First-principles data

formula; symmetry; case; method; remark; result
CoCu; Pm-3m; on the lattice of CoPd; SCAN; -; "DOS within ~0.2 eV of EF 0.719 states/eV per atom; average electron speed at the Fermi level 4.666 10⁵ m/s; spin polarisation near the Fermi level -56.44 %; largest local magnetic moment (spin contribution) 2.060 Bohr magnetons"
Cs; Im-3m; -; PBE+D4; -; "DOS within ~0.2 eV of EF 1.253 states/eV per atom; average electron speed at the Fermi level 5.611 10⁵ m/s"
NaSSeTi; Pmm2; under biaxial strain of +1% in the (001) plane; DFT (r2SCAN); -; "DOS within ~0.2 eV of EF 0.259 states/eV per atom; average electron speed at the Fermi level 0.889 10⁵ m/s; spin polarisation near the Fermi level 99.27 %; largest local magnetic moment (spin contribution) 0.925 Bohr magnetons"
FeSb (iron monoantimonide); P63/mmc; -; DFT (PBEsol); not the ground state; "DOS within ~0.2 eV of EF 0.872 states/eV per atom; average electron speed at the Fermi level 3.312 10⁵ m/s; spin polarisation near the Fermi level -38.93 %; largest local magnetic moment (spin contribution) 1.223 Bohr magnetons"